Computed values

Q: What does RPBE//rev-vdW-DF2 give for the elementary step Hf(NH2)(HF)F* → Hf(NH2)F* + HF* on HfN(100) with mixed Hf/N termination (remark: freeing the products takes more than this barrier; a reactant or product has no intact minimum)?
A: The activation energy from the adsorbed reactant is 0.10 eV.

Task: estimate the transition-state theory on PBEsol with r2SCAN+rVV10's prefactor result for a single Mg adatom on Ir(100) (remark: the same calculation in r2SCAN+rVV10 missed its lab check on barriers).
Answer: adatom hop rate per path along the easy diffusion direction at 25 °C 120 s⁻¹, adatom hop rate per path along the easy diffusion direction at 100 °C 16000 s⁻¹, adatom hop rate per path along the easy diffusion direction at 250 °C 4.4e+06 s⁻¹ and adatom hop rate per path along the easy diffusion direction at 400 °C 1e+08 s⁻¹

Task: estimate the HSE06 ΔSCF on r2SCAN+rVV10 geometries result for an N atom (in C8H24N4Ta; bonded to 2 C and Ta; N-C 1.45 Å, N-Ta 1.97 Å; one of 3 alike) of the adsorbed product of the step Ge-H* + Ta(NMe2)5 → Ge-Ta(NMe2)4* + HNMe2 on H/Ge(100)-(2×1) (1 ML, one H per dimer atom) (at a coverage of 0.78/nm²) (remark: its lab check passed, but had no case like this; the product may have lower forms).
Answer: binding energy Eb of the nitrogen 1s level with respect to the vacuum level of the surface without adsorbates (calibrated to one measured line) 403.32 eV

Q: What does DFT (r2SCAN) give for monoclinic HfO2, space group P21/c, doped with beryllium (3.12% of cation sites) and containing 1.56% compensating oxygen vacancies (0% biaxial strain relative to the polar phase's (111) plane, lowest-energy orientation for this phase, one Hf31BeO63 SQS cell) (remark: not checked against measurements; the monoclinic phase is strongly distorted)?
A: The energy referenced to the polar Pca21 film is 12.1 meV per formula unit.

Task: estimate the hybrid DFT (HSE06) result for the Sr-N pair (Sr_Hf–N_O) in orthorhombic HfO2 (Pca21) (charge 0, spin 1/2, on the O site with 3 Hf at a mean 2.10 Å, about C1 symmetry, nucleus: O with 3 Hf at 2.06 to 2.15 Å, 2.65 Å from the atom with the most spin) (remark: the electron may be partly the host's own).
Answer: ¹⁷O isotropic hyperfine coupling constant -12.3 MHz, anisotropic ¹⁷O hyperfine coupling constant b (A∥ = a + 2b) -5.47 MHz, ¹⁷O quadrupole coupling constant 2.46 MHz, EFG asymmetry (Vxx − Vyy)/Vzz 0.25, atomic spin population (Voronoi partitioning) 0.031 electrons and s-orbital spin population in the atom's PAW sphere 0.002 electrons

Q: What does DD-RSH-CAM give for a substitutional N impurity at the O site in monoclinic WO3 (P21/c) (4e Wyckoff site, 2 W neighbours, mean distance 1.97 Å) (remark: this method missed its lab check)?
A: The lowest thermodynamically stable charge state is -1 e.

Task: estimate the LAK + Landauer transport result for the Σ9(221)[1-10] STGB in CsCl-type RuAl with Ni substituted for Ru (solute coverage of 3.75 nm⁻²) (remark: the same calculation in r2SCAN missed its lab check on pure metals' clean boundaries; the solute hardly binds there; the solute's site lies off the boundary plane; may not be converged).
Answer: RA_doped − RA_clean 0.423 fΩ m², areal resistance 1.32 fΩ m², 1 − T̄ (T̄ = mean electron transmission probability) 64.6 % and G/A (Landauer) 0.4878 ×10¹⁵ S/m²

Q: What does r2SCAN+rVV10 give for a single Os adatom on Si(111), with one Cl on each top Si atom (remark: this method missed its lab check on metal adatoms; the adatom is metastable, as it's lower once it enters or rearranges the surface; it lies within the top layers, so is no ordinary adatom)?
A: The adsorption energy referenced to the isolated gas-phase atom (negative if bound) is -5.097 eV.

Task: estimate the hybrid DFT (HSE06) result for a substitutional Cr impurity at the Ti site in tetragonal SrTiO3 (I4/mcm) (charge 0, spin 1, about C1 symmetry, nucleus: Ti with 6 O at 1.87 to 2.06 Å, 3.86 Å from the atom with the most spin, mean of 2 alike) (remark: some of the distortion may be the host's own).
Answer: atomic spin population (Voronoi partitioning) 0.003 electrons, PAW-sphere p spin population of the atom -0.001 electrons and d contribution to the site's PAW-sphere spin magnetisation 0.003 electrons

Task: estimate the PBE0-D3(BJ)//ωB97X-D3(BJ) result for the gas-phase reaction AlH2(CH3) + H2 → AlH3 + CH4 (remark: the same calculation in ωB97M-V missed its lab check on activation energies).
Answer: enthalpic barrier at 298 K from infinitely separated reactants along the singlet reaction path 91.1 kJ mol⁻¹

Q: What does DFT (r2SCAN) give for a substitutional Nb impurity at the Ta site in ferroelectric LiTaO3 (R3c)?
A: The number of unpaired electrons per defect of charge +3 is 1, the number of unpaired electrons per defect of charge 0 is 0.0, the number of unpaired electrons per defect of charge -1 is 1, the on-site magnetic moment of Nb in the +3 charge state, integrated over the PAW sphere is -0.02 μ_B and the on-site magnetic moment of Nb in the -1 charge state, integrated over the PAW sphere is 0.49 μ_B.

Task: estimate the BEEF-vdW on rev-vdW-DF2 geometries result for an ordered monolayer of the thiol C11H24S (R-SH → RS* + ½ H2, R = undecyl) on bare Ta(110) (5.21 molecules per nm², 2 per cell) (remark: this kind of calculation missed its lab check; such changes were mostly too negative).
Answer: work function change upon coating -2.42 eV

Q: What does RPBE give for Mn at the (21-31) twin boundary in hcp Ru (one solute atom per 0.93 nm²) (remark: the same calculation in r2SCAN missed its lab check)?
A: The minimum segregation energy over all sites, relative to a substitutional site in bulk Ru (negative if bound) is -0.33 eV.

Task: estimate the CCSD(T)//ωB97X-D3(BJ) result for the gas-phase ion-pair formation e⁻ + Mg(OH)(acac) → Mg(acac)⁺ + OH⁻ + e⁻ (acac: acetylacetonato) (remark: not checked against measurements).
Answer: 0 K thermochemical limit for the reaction 9.11 eV

Q: What does ωB97M-V/SMD//B3LYP-D4 give for NH3-assisted hydrolysis of the Si–N bond in the silicon nitride cluster model Si(NH2)(OH)2-NHSiH3 in aqueous solution (3 extra explicit H2O, [etchant] = 1 M, associative pathway) (remark: this method missed its lab check; ωB97M-V's Si-N barriers are far below those from measured etch rates)?
A: The Gibbs free energy barrier at 25 °C (largest rise from the reactants or any preceding minimum) is 49.5 kJ mol⁻¹, the common logarithm of the transition-state theory (TST) rate per bond per second in 1 molar etchant at 25 °C is 4.1 and the Eyring log(k2/M⁻¹ s⁻¹) per bond at 25 °C and infinite dilution is 4.1.

Q: What does ωB97M-V/SMD//B3LYP-D4 with no outer waters give for the aqueous conversion of [Mo(C4H4O6)(H2O)3]⁺ (octahedral, quartet, ligand bound by 1 alcohol OH and 2 carboxyl O, protonated at alcohol O and coordinated alcohol O) to [Mo(C4H4O6)(H2O)4]⁺ (octahedral, quartet, ligand bound by 1 alcohol O and 1 carboxyl O, protonated at alcohol O and carboxyl O) (balanced by liquid water; ligand, in any protonation state: L-tartrate) (remark: not checked against measurements)?
A: The standard Gibbs free energy change at 25 °C is 7.5 kJ mol⁻¹.

Q: What does PBEsol ΔSCF on r2SCAN+rVV10 geometries give for a surface Ta atom (bonded to 5 N, and to O of the adsorbate; 0.6 Å below the adsorbate-free surface's top heavy atom; one of 2 alike) beside intact adsorbed CF3COOH on bare cubic TaN(100), distorted (coverage 0.65 per nm²) (remark: its lab check passed, but had no case like this; the thin slab distorts; the surface is metastable, as it has a lower form; the slab is probably too thin, so it may be 0.4 eV off)?
A: The binding energy offset of the tantalum 4f7/2 photoemission peak from the substrate's own peak is 0.04 eV.

Q: What does hybrid DFT (HSE06) give for an O atom (bonded to 1 Si at 1.63 Å and 1 Hf at 1.98 Å with an angle of 148°; 3.2 Å from the defect's centre; 0.9 Å into the amorphous HfO2 from the interface) at a Si dangling bond (backed by three Si) (charge -1; 0.3 Å into the Si from the interface) in a stack of HfO2-covered Si(001) (remark: one small model of the interface)?
A: The ground-state IAO charge of O is -0.85 e.

Task: estimate the DD-PBE0 on HSE06 geometries result for Cl on O's site next to Mg on Zr's site in monoclinic ZrO2 (P21/c) (charge -2, spin 1/2, on the O site with 3 Zr at a mean 2.09 Å, about C1 symmetry, nucleus: Cl with 1 Mg at 2.35 Å and 2 Zr at 2.48 to 2.53 Å, part of the defect, 2.48 Å from the atom with the most spin).
Answer: quadrupolar coupling constant CQ of chlorine-35 9.82 MHz and atomic spin population (Voronoi partitioning) 0.011 electrons

Q: What does hybrid DFT (HSE06) give for an O atom (bonded to 3 Al at 1.90 to 1.93 Å; 2.5 Å from the defect's centre; 2.1 Å into the amorphous Al2O3 from the interface at the C face (000-1) of 4H-SiC) at an O vacancy (charge 0; 2.1 Å into the amorphous Al2O3 from the interface at the C face (000-1) of 4H-SiC) in a stack of Al2O3/4H-SiC(0001) (remark: one small model of the interface)?
A: The ground-state IAO charge of O is -0.87 e.

Q: What does LAK on r2SCAN geometries give for a Zn atom (bonded to 4 O; 3.09 Å from the defect) at interstitial H (charge -1; as H on metal; nearest metals Zn at 1.6 Å, Zn at 1.7 Å, Zn at 3.1 Å, Zn at 3.5 Å and Ga at 3.5 Å) in amorphous Ga-Zn oxide (Ga:Zn = 1:5) (remark: such values missed their lab check; a learned potential made the glass; usually not the lowest form at this charge; includes a lasting rearrangement of the glass)?
A: The ⁶⁷Zn C_Q is -17.2 MHz.

Q: What does TASK on r2SCAN geometries give for cubic BN (F-43m) with O at 6.25% of the N positions and a dopant density of 5.3 × 10²¹ /cm³ (non-SOC calculation, ordered array of neutral impurities, host at its undoped r2SCAN lattice constants) (remark: the same calculation in HSE06 missed its lab check)?
A: The rigid-band conductivity effective mass of the pure host at the same free-electron density is 0.456 m0 and the unscreened plasma energy of the undoped host in the rigid-band approximation at the same electron concentration is 4.01 eV.

Task: estimate the binary-encounter-Bethe (BEB) theory on G0W0 levels//ωB97X-D3(BJ) result for gaseous SnH(vinyl) (name: hydrido(vinyl)tin) (remark: not checked against measurements).
Answer: Maxwellian electron-impact ionization rate coefficient at Te = 2 eV 6.8e-16 m³/s, Maxwellian electron-impact ionization rate coefficient at Te = 3 eV 4.3e-15 m³/s, Maxwellian electron-impact ionization rate coefficient at Te = 5 eV 2.2e-14 m³/s and Maxwellian electron-impact ionization rate coefficient at Te = 10 eV 9.3e-14 m³/s

Task: estimate the DFT (r2SCAN) result for the Zn-La pair (Zn_Al–La_Al) in α-Al2O3 (lowest-energy configuration for each charge state) (remark: not checked against measurements).
Answer: lowest principal value of the elastic dipole tensor for q = -1, EF = E_VBM (positive = expansive) 18.4 eV, elastic dipole P_mid (intermediate eigenvalue, positive for outward expansion of the crystal), charge -1, EF = VBM 44.8 eV and P_max(q = -1, EF = E_VBM), largest eigenvalue of the elastic dipole tensor (positive = expansion) 48.7 eV